formula, space group, case, functional, remark, result, experiment
Ba2ZnIn3, Cm, -, PET-MAD-S 1.6 (machine-learned potential), -, lowest zone-centre optic mode frequency (negative when imaginary) 64.97 cm^-1, -
La2Se3, P-3m1, -, r²SCAN+D3(BJ), -, lowest zone-centre optic mode frequency (negative when imaginary) 68.44 cm^-1; ⟨ε_∞⟩ 7.119; direction-averaged n(0) 2.668; n_e − n_o -0.031, -
Hf4CN, Cmmm, -, PBEsol, -, lowest zone-centre optic mode frequency (negative when imaginary) 44.61 cm^-1, -
Ca2CuO3, Immm, -, optB88-vdW, -, lowest zone-centre optic mode frequency (negative when imaginary) 125.2 cm^-1, -
Ti2V3C4, C2/m, at 8 GPa, PET-OMAD-S (machine-learned potential), -, lowest zone-centre optic mode frequency (negative when imaginary) 212.0 cm^-1, -
TiFeCoGa, F-43m, -, HSE06, -, lowest zone-centre optic mode frequency (negative when imaginary) 249.2 cm^-1, -
LiCu3, Pm-3m, -, vdW-DF2, -, lowest zone-centre optic mode frequency (negative when imaginary) 130.9 cm^-1, -
rhombohedral Bi2Te3, -, -3% uniaxial strain along [11-20], rVV10, -, lowest zone-centre optic mode frequency (negative when imaginary) 37.84 cm^-1, -
HgCd3S2Te2, P3m1, -, SG4, -, lowest zone-centre optic mode frequency (negative when imaginary) 17.61 cm^-1, -
TiPt2S2Se4, P3m1, -, r²SCAN+D3(BJ), -, lowest zone-centre optic mode frequency (negative when imaginary) 26.96 cm^-1, -
CdZnGeS4, I-4, -, PET-OMat-S+D3(BJ) (machine-learned potential), -, lowest zone-centre optic mode frequency (negative when imaginary) 74.54 cm^-1, -
ScRbO2, P6_3/mmc, -, PBEsol+U, -, lowest zone-centre optic mode frequency (negative when imaginary) -107.8 cm^-1, -
V2WRh, P4/mmm, -, PET-OMat-S (machine-learned potential), -, lowest zone-centre optic mode frequency (negative when imaginary) 120.5 cm^-1, -
GeTiO4, Cc, on the lattice of GeSiO4, r²SCAN, -, lowest zone-centre optic mode frequency (negative when imaginary) 12.95 cm^-1; ⟨ε_∞⟩ 3.104; direction-averaged n(0) 1.762, -
SrCaAu2Ga2, P-3m1, -0.75% uniaxial strain along [1-100], HSE06, -, lowest zone-centre optic mode frequency (negative when imaginary) 57.83 cm^-1, -
FeRhNi, I4mm, -, PBEsol, -, lowest zone-centre optic mode frequency (negative when imaginary) 156.8 cm^-1, -
wurtzite CdSe, P6_3mc, +0.8% biaxial strain in the (11-20) plane, PBEsol, -, "lowest zone-centre optic mode frequency (negative when imaginary) 31.76 cm^-1; directionally averaged lattice thermal conductivity κ_L at room temperature 7.963 W/m-K; κ_L perpendicular to c at room temperature 7.697 W/m-K; κ_L,c(300 K) 8.494 W/m-K; Tr(κ_L)/3 at room temperature with zero isotopic mass variance 8.171 W/m-K", "CdSe (hexagonal, P63mc): thermal conductivity = 6.9 W/(m K) (single crystal, along c, undoped); unstrained CdSe (hexagonal, point group 6mm, P63mc): thermal conductivity = 6.2 W/(m K) (single crystal, in the basal plane, 293 K); unstrained CdSe (wurtzite, P63mc): thermal conductivity = 0.09 W/(cm K) (300 K)"
CsRbK2Br4, P2/m, -, PET-OMat-S+D3(BJ) (machine-learned potential), -, lowest zone-centre optic mode frequency (negative when imaginary) 29.65 cm^-1, -
Mg2CdO3, P-3m1, +1.6% biaxial strain in the (10-10) plane, r²SCAN, -, lowest zone-centre optic mode frequency (negative when imaginary) 122.1 cm^-1; directionally averaged lattice thermal conductivity κ_L at room temperature 8.617 W/m-K; κ_L perpendicular to c at room temperature 9.673 W/m-K; Tr(κ_L)/3 at room temperature with zero isotopic mass variance 8.849 W/m-K, -
In3GaSe2S2, R3m, +3% uniaxial strain along [11-20], rVV10, -, lowest zone-centre optic mode frequency (negative when imaginary) 19.19 cm^-1, -
Ti6SeO5, P-62m, +2% biaxial strain in the (10-10) plane, PBEsol, -, lowest zone-centre optic mode frequency (negative when imaginary) 158.4 cm^-1, -
Tl2HSCl, P4mm, -, LDA, -, lowest zone-centre optic mode frequency (negative when imaginary) -303.7 cm^-1, -
Ca2Ni3, P-3m1, -, PET-OMat-S (machine-learned potential), -, lowest zone-centre optic mode frequency (negative when imaginary) 86.97 cm^-1, -
TiPtNiZn, I-4m2, "-2.25% uniaxial strain along [100], other dimensions held", HSE06, -, lowest zone-centre optic mode frequency (negative when imaginary) 148.1 cm^-1, -
RbLiCu2Br4, I222, -, HSEsol, -, lowest zone-centre optic mode frequency (negative when imaginary) 26.25 cm^-1, -
AlGa3O4F4, P3m1, -, rVV10, -, lowest zone-centre optic mode frequency (negative when imaginary) 30.70 cm^-1, -
CrMn2Ni, P4/mmm, "+1.5% uniaxial strain along [100], other dimensions held", MEAM (force field), -, lowest zone-centre optic mode frequency (negative when imaginary) 166.0 cm^-1, -
spinel MgV2O4, Fd-3m, +0.8% uniaxial strain along [001], PBEsol, not the ground state, lowest zone-centre optic mode frequency (negative when imaginary) -70.32 cm^-1, -
B4PAs2Sb, Pmm2, -, r²SCAN, -, lowest zone-centre optic mode frequency (negative when imaginary) 142.4 cm^-1; directionally averaged lattice thermal conductivity κ_L at room temperature 170.7 W/m-K; Tr(κ_L)/3 at room temperature with zero isotopic mass variance 192.3 W/m-K, -
MoPt2-type VNi2, -, -1.6% biaxial strain in the (010) plane, r²SCAN, -, lowest zone-centre optic mode frequency (negative when imaginary) 182.6 cm^-1, -
Ta4Cu, Fmmm, -, PET-OMAD-S (machine-learned potential), -, lowest zone-centre optic mode frequency (negative when imaginary) 46.28 cm^-1, -
Cd3GeI8, R-3m, +1% biaxial strain in the (0001) plane, LDA, -, lowest zone-centre optic mode frequency (negative when imaginary) 35.62 cm^-1, -